## Hg4S3Se (No. 65), same cell size and shape as Pb4SeS3
mTASK results
DOS near EF (about ±0.2 eV): 0.574 states/eV per atom

## CoIrSi4 (No. 123)
PET-OMat-S (machine-learned potential) results
Voigt–Reuss–Hill shear modulus: 50.99 GPa
E_VRH: 138.9 GPa
elastic tensor component C11: 242.2 GPa
elastic tensor component C12: 95.91 GPa
elastic tensor component C13: 155.1 GPa
elastic tensor component C33: 219.9 GPa

## Mo2NbVSe8 (Pmm2)
HSE06+D3(BJ) results
calculated E_gap: 0.00 eV

## La3Cu3Sb4 (I-43d), at 2 GPa
DFT-HSE06 results
calculated smallest direct gap: 0.639 eV
optical transition energy (median): 2.517 eV

## PdSiZr (No. 189)
SG4 results
mean atomic volume: 16.1 Å³/atom

## O4SiW (No. 47), Pmm2 site ordering, fraction of unlike pairs = 50%
DFT-r2SCAN results
enthalpy of formation: -2.29 eV/atom

## C5CrMo2Zr2 (No. 160), uniaxially strained by +2% along [0001]
DFT-HSE06 results
DOS near EF (about ±0.2 eV): 0.185 states/eV per atom
electron spin polarization in an energy window around EF: 4.84 %
largest atomic spin magnetic moment: 2.517 μB

## Ta2WSi2C5 (P3m1)
DFT-r2SCAN results
calculated E_gap: 0.00 eV